Computed values

We ran ωB97M-V/SMD//B3LYP-D4 with no outer waters on aqueous [Cr(C6H5O2)(H2O)4]²⁺ (octahedral, quartet, ligand bound by 1 phenolic O and 1 phenolic OH, protonated at coordinated phenolic O; ligand, in any protonation state: catecholate) and found that its WBO(Cr–O, ligand phenolic) is 0.62, its Wiberg bond order from Cr to the ligand's phenolic OH is 0.32, its smallest Wiberg bond order among the Cr–OH2 bonds is 0.28 and its max. WBI(Cr–OH2) is 0.35.